First-principles data

1. Ag_2 on TiN(111) whose next N layer is fully replaced by O, no reaction with the surface: r2SCAN+rVV10 (remark: this method missed its lab check; an idealized termination) energy of the heaped or upright form less the flat-lying form 0.25 eV
2. 4-atom Mo cluster on CH3-terminated Si(111), with one CH3 per top-layer Si atom, no reaction with the surface: PBEsol (remark: the same calculation in r2SCAN+rVV10 missed its lab check; may include a change of the surface itself; rests on an intact structure that is metastable against reacting with the surface) energy of the heaped or upright form less the flat-lying form -0.37 eV
3. adsorbed titanium cluster of 2 atoms on single-layer MoS2, no reaction with the surface: rev-vdW-DF2 (remark: the same calculation in r2SCAN+rVV10 missed its lab check; rests on an intact structure that is metastable against reacting with the surface) energy of the heaped or upright form less the flat-lying form 1.96 eV
4. Au_5 cluster on the clean Ta-terminated θ-TaN(0001) surface, no reaction with the surface: RPBE (remark: the same calculation in r2SCAN+rVV10 missed its lab check) energy of the heaped or upright form less the flat-lying form 0.78 eV